Calculated properties

A surface Cu atom (bonded to 9 Cu, and to Si of the adsorbate; level with the adsorbate-free surface's top heavy atom; Cu-Cu 2.50 to 2.59 Å, Cu-adsorbate Si 2.76 Å) beside reacted SiH3Cl (split into ClH2Si (on Cu) and H (on Cu)) on bare Cu(111) (coverage 1.14 per nm²) was studied in RPBE ΔSCF on r2SCAN+rVV10 geometries (remark: its lab check passed, but had no case like this; other products may be lower), where its core-level Cu 2p3/2 binding energy (from the Fermi level, calibrated to one measured line) equals 932.61 eV and its core-level Cu 2p3/2 binding-energy shift (relative to the substrate's own line) equals -0.20 eV.